Simulation summary

Within r2SCAN, Sc2RuGa3 intermetallic in No. 166 is found to have a stiffness coefficient c11 of 196 GPa, a stiffness coefficient c12 of 84.0 GPa, a stiffness coefficient c13 of 80.5 GPa, a stiffness coefficient c33 of 261 GPa and a stiffness coefficient c14 of 11.0 GPa. Within r2SCAN, Fe8RhS8 in Fmmm is found to have a stiffness coefficient c44 of 40.4 GPa, a stiffness coefficient c55 of 43.4 GPa and a stiffness coefficient c66 of 33.9 GPa. Within r2SCAN, scandium nickel silicide (ScNiSi2) in No. 63 is found to have a stiffness coefficient c44 of 81.0 GPa, a stiffness coefficient c55 of 81.4 GPa and a stiffness coefficient c66 of 61.7 GPa. Ba4Ga5 intermetallic in No. 194 was studied in r2SCAN, where its stiffness coefficient c11 equals 64.7 GPa, its stiffness coefficient c12 equals 13.2 GPa, its stiffness coefficient c13 equals 14.9 GPa, its stiffness coefficient c33 equals 57.0 GPa and its stiffness coefficient c44 equals 21.7 GPa. Within r2SCAN, sodium barium gold oxide (NaBa3AuO6) in No. 167 is found to have a stiffness coefficient c11 of 158 GPa, a stiffness coefficient c12 of 70.6 GPa, a stiffness coefficient c13 of 52.3 GPa, a stiffness coefficient c33 of 151 GPa, a stiffness coefficient c44 of 43.7 GPa and a stiffness coefficient c14 of -1.9 GPa. Within r2SCAN, ScRuIn3 intermetallic in No. 221 is found to have a stiffness coefficient c11 of 132 GPa, a stiffness coefficient c12 of 93.3 GPa and a stiffness coefficient c44 of 76.3 GPa. Within r2SCAN, zirconium niobium tin carbide (Zr3NbSn2C2) in No. 156 is found to have a stiffness coefficient c11 of 227 GPa, a stiffness coefficient c12 of 81.8 GPa, a stiffness coefficient c13 of 106 GPa, a stiffness coefficient c33 of 257 GPa, a stiffness coefficient c44 of 100 GPa and a stiffness coefficient c14 of -0.4 GPa. Within r2SCAN, MoFe2GaN in P4/mmm is found to have a stiffness coefficient c11 of 383 GPa, a stiffness coefficient c12 of 144 GPa, a stiffness coefficient c13 of 95.7 GPa, a stiffness coefficient c33 of 478 GPa, a stiffness coefficient c44 of 80.7 GPa and a stiffness coefficient c66 of 111 GPa. Within r2SCAN, scandium selenide (Sc3Se4) in No. 12 is found to have a stiffness coefficient c44 of 38.7 GPa, a stiffness coefficient c55 of 41.6 GPa, a stiffness coefficient c66 of 49.5 GPa, a stiffness coefficient c15 of 4.7 GPa, a stiffness coefficient c25 of -5.1 GPa and a stiffness coefficient c35 of 18.4 GPa. Within r2SCAN+U+rVV10, cobalt dioxide in No. 12 is found to have a stiffness coefficient c44 of 10.7 GPa, a stiffness coefficient c55 of 12.4 GPa, a stiffness coefficient c66 of 122 GPa, a stiffness coefficient c15 of -4.8 GPa, a stiffness coefficient c25 of 5.5 GPa and a stiffness coefficient c35 of 0.0 GPa. Within r2SCAN, barium lanthanum oxide (Ba4LaO5) in No. 79 is found to have a stiffness coefficient c11 of 132 GPa, a stiffness coefficient c12 of 51.3 GPa, a stiffness coefficient c13 of 48.8 GPa, a stiffness coefficient c33 of 116 GPa, a stiffness coefficient c44 of 36.7 GPa and a stiffness coefficient c66 of 42.5 GPa. Within r2SCAN, Ir2Zn11 in I-43m is found to have a stiffness coefficient c11 of 214 GPa, a stiffness coefficient c12 of 77.9 GPa and a stiffness coefficient c44 of 45.3 GPa. Within r2SCAN+U, strontium silver nickel fluoride (SrAgNiF6) in No. 14 is found to have a stiffness coefficient c46 of 8.4 GPa. Within r2SCAN, lanthanum cobalt carbide (LaCoC2) in No. 76 is found to have a stiffness coefficient c16 of 1.1 GPa. Within r2SCAN, HfTa5Mo4 in P4/mmm is found to have a stiffness coefficient c11 of 344 GPa, a stiffness coefficient c12 of 145 GPa, a stiffness coefficient c13 of 144 GPa, a stiffness coefficient c33 of 313 GPa, a stiffness coefficient c44 of 49.4 GPa and a stiffness coefficient c66 of 47.6 GPa. Within r2SCAN, V4CP2N in P-3m1 is found to have a stiffness coefficient c11 of 374 GPa, a stiffness coefficient c12 of 126 GPa, a stiffness coefficient c13 of 189 GPa, a stiffness coefficient c33 of 389 GPa, a stiffness coefficient c44 of 198 GPa and a stiffness coefficient c14 of -0.6 GPa. CuLaSrSbO6 in No. 7 was studied in r2SCAN, where its stiffness coefficient c44 equals 65.5 GPa, its stiffness coefficient c55 equals 62.7 GPa, its stiffness coefficient c66 equals 60.2 GPa, its stiffness coefficient c15 equals -18.8 GPa, its stiffness coefficient c25 equals -1.7 GPa and its stiffness coefficient c35 equals 4.2 GPa. YAgGa5 intermetallic in No. 123 was studied in r2SCAN, where its stiffness coefficient c11 equals 124 GPa, its stiffness coefficient c12 equals 26.9 GPa, its stiffness coefficient c13 equals 60.5 GPa, its stiffness coefficient c33 equals 110 GPa, its stiffness coefficient c44 equals 25.0 GPa and its stiffness coefficient c66 equals 23.4 GPa. Within r2SCAN, scandium palladium silicide (Sc3PdSi3) in No. 12 is found to have a stiffness coefficient c11 of 204 GPa, a stiffness coefficient c12 of 85.7 GPa, a stiffness coefficient c13 of 65.4 GPa, a stiffness coefficient c22 of 196 GPa, a stiffness coefficient c23 of 72.0 GPa and a stiffness coefficient c33 of 212 GPa. Hf3NiRh2Ga3 in P-62m was studied in r2SCAN, where its stiffness coefficient c11 equals 274 GPa, its stiffness coefficient c12 equals 114 GPa, its stiffness coefficient c13 equals 140 GPa, its stiffness coefficient c33 equals 191 GPa and its stiffness coefficient c44 equals 95.3 GPa. calcium gallium aluminum oxide (Ca2GaAlO5) in No. 46 was studied in r2SCAN, where its stiffness coefficient c11 equals 241 GPa, its stiffness coefficient c12 equals 143 GPa, its stiffness coefficient c13 equals 108 GPa, its stiffness coefficient c22 equals 248 GPa, its stiffness coefficient c23 equals 52.5 GPa and its stiffness coefficient c33 equals 264 GPa. Ca2RhZn3 intermetallic in No. 194 was studied in r2SCAN, where its stiffness coefficient c11 equals 96.3 GPa, its stiffness coefficient c12 equals 43.9 GPa, its stiffness coefficient c13 equals 55.6 GPa, its stiffness coefficient c33 equals 133 GPa and its stiffness coefficient c44 equals 38.1 GPa. BiSrO2Br in No. 63 was studied in r2SCAN, where its stiffness coefficient c44 equals 19.6 GPa, its stiffness coefficient c55 equals 22.3 GPa and its stiffness coefficient c66 equals 11.0 GPa. Within r2SCAN, SrHg2In2 intermetallic in No. 139 is found to have a stiffness coefficient c11 of 63.7 GPa, a stiffness coefficient c12 of 24.2 GPa, a stiffness coefficient c13 of 42.6 GPa, a stiffness coefficient c33 of 74.3 GPa, a stiffness coefficient c44 of 18.3 GPa and a stiffness coefficient c66 of 18.9 GPa. C14H4S12 in P-1 was studied in r2SCAN+rVV10, where its stiffness coefficient c11 equals 36.5 GPa, its stiffness coefficient c12 equals 6.8 GPa, its stiffness coefficient c13 equals 15.6 GPa, its stiffness coefficient c22 equals 25.4 GPa, its stiffness coefficient c23 equals 6.9 GPa and its stiffness coefficient c33 equals 26.1 GPa. Within r2SCAN, terbium sesquioxide in No. 206 is found to have a stiffness coefficient c11 of 224 GPa, a stiffness coefficient c12 of 117 GPa and a stiffness coefficient c44 of 73.9 GPa. Ge2SiS4 in No. 14 was studied in r2SCAN+rVV10, where its stiffness coefficient c44 equals 12.7 GPa, its stiffness coefficient c55 equals 12.9 GPa, its stiffness coefficient c66 equals 13.8 GPa, its stiffness coefficient c15 equals -1.3 GPa, its stiffness coefficient c25 equals 2.2 GPa and its stiffness coefficient c35 equals -11.7 GPa. Within r2SCAN+rVV10, lanthanum silver magnesium telluride (LaAgMgTe3) in No. 11 is found to have a stiffness coefficient c44 of 22.7 GPa, a stiffness coefficient c55 of 19.6 GPa, a stiffness coefficient c66 of 30.0 GPa, a stiffness coefficient c15 of -7.3 GPa, a stiffness coefficient c25 of -2.1 GPa and a stiffness coefficient c35 of -5.5 GPa. Zr2CoRh intermetallic in No. 11 was studied in r2SCAN, where its stiffness coefficient c11 equals 206 GPa, its stiffness coefficient c12 equals 131 GPa, its stiffness coefficient c13 equals 119 GPa, its stiffness coefficient c22 equals 216 GPa, its stiffness coefficient c23 equals 112 GPa and its stiffness coefficient c33 equals 172 GPa. Within r2SCAN, Zr3AsN in Cmcm is found to have a stiffness coefficient c44 of 86.2 GPa, a stiffness coefficient c55 of 115 GPa and a stiffness coefficient c66 of 130 GPa. C6H4ClCu2N5 in Cc was studied in r2SCAN+rVV10, where its stiffness coefficient c11 equals 222 GPa, its stiffness coefficient c12 equals 22.4 GPa, its stiffness coefficient c13 equals 27.4 GPa, its stiffness coefficient c22 equals 30.0 GPa, its stiffness coefficient c23 equals 12.2 GPa and its stiffness coefficient c33 equals 93.6 GPa. Within r2SCAN+rVV10, BaEr2Te4 in Pnma is found to have a stiffness coefficient c44 of 29.7 GPa, a stiffness coefficient c55 of 19.7 GPa and a stiffness coefficient c66 of 24.5 GPa.